Computed values

Sr2CaHf3O9 [Pm] was studied in MACE-MPA-0 (machine-learned potential), where its enthalpy of formation equals -3.55 eV atom⁻¹.
SrPdSn2 [Cmcm] was studied in DFT (PBEsol), where its enthalpy of formation equals -0.72 eV atom⁻¹.
Within DFT (PBEsol), ordered GeS0.8Se0.2 [I4/m] is found to have an enthalpy of formation of -0.26 eV atom⁻¹.
Within SevenNet-l3i5 (machine-learned potential), Ag3NpO4 [Fmmm] is found to have an enthalpy of formation of -1.24 eV atom⁻¹.
C6H4F4Br2N2 [P-1] was studied in PET-MAD-S 1.6+D3(BJ) (machine-learned potential), where its enthalpy of formation equals -0.52 eV atom⁻¹.
Within DFT (LDA), HfMnAu6 [C2/m] (remark: doubtful: it includes the strain energy of another functional's geometry) is found to have an enthalpy of formation of -0.21 eV atom⁻¹.
Within r2SCAN+D3(BJ), TeAsBr [P21/m] is found to have an enthalpy of formation of -0.32 eV atom⁻¹.
Within WC, YScGaN3 [Imm2] (remark: doubtful: it includes the strain energy of another functional's geometry) is found to have an enthalpy of formation of -1.48 eV atom⁻¹.
RuGe [Pnma] was studied in BLYP (remark: doubtful: it includes the strain energy of another functional's geometry), where its enthalpy of formation equals 0.03 eV atom⁻¹.
Measurements on ZrS2 (P-3m1) find a formation enthalpy of -135.3 kcal/mol (298 K). Within MACE-MPA-0 (machine-learned potential), ZrS2 [Fd-3m] is found to have an enthalpy of formation of -1.50 eV atom⁻¹.
Within hybrid DFT (HSE06), CaLaBiZrO6 [R3] is found to have an enthalpy of formation of -2.91 eV atom⁻¹.
ZrSnMoO6 [Cm] was studied in rMS-RPBEl (remark: doubtful: it includes the strain energy of another functional's geometry), where its enthalpy of formation equals -1.99 eV atom⁻¹.
Within DFT (PBEsol), NbCo3B2 [P6/mmm] is found to have an enthalpy of formation of -0.49 eV atom⁻¹.
Within PET-OMat-S (machine-learned potential), Ti4Pd4AgAu3 [Imm2] is found to have an enthalpy of formation of -0.54 eV atom⁻¹.
Within MACE-MPA-0 (machine-learned potential), Ni6N [P-31m] is found to have an enthalpy of formation of 0.03 eV atom⁻¹.
Within WC, Ti5Rh3 [Im-3m] is found to have an enthalpy of formation of -0.63 eV atom⁻¹.
Cu5Zn4Tl [P4/mmm] was studied in hybrid DFT (HSE06) (remark: doubtful: it includes the strain energy of another functional's geometry), where its enthalpy of formation equals -0.02 eV atom⁻¹.
Within vdW-DF-cx, RuNiCuAl [P4mm] (remark: doubtful: it includes the strain energy of another functional's geometry) is found to have an enthalpy of formation of -0.08 eV atom⁻¹.
NpCo2Ge2 [I4/mmm] was studied in DFT (PBEsol), where its enthalpy of formation equals -0.25 eV atom⁻¹.
Within DFT (r2SCAN), LiPd2Sb [Fm-3m] is found to have an enthalpy of formation of -0.62 eV atom⁻¹.
Within optB86b-vdW, MoVSeTe3 [P3m1] (remark: doubtful: it includes the strain energy of another functional's geometry) is found to have an enthalpy of formation of -0.37 eV atom⁻¹.
PbB2Te4 [I422] was studied in DFT (r2SCAN), where its enthalpy of formation equals 0.08 eV atom⁻¹.
Sb6MoO12 [R-3] was studied in DFT (LDA) (remark: doubtful: it includes the strain energy of another functional's geometry), where its enthalpy of formation equals -1.72 eV atom⁻¹.
TaCuGa2 [P4/mmm] was studied in hybrid DFT (HSE06), where its enthalpy of formation equals -0.24 eV atom⁻¹.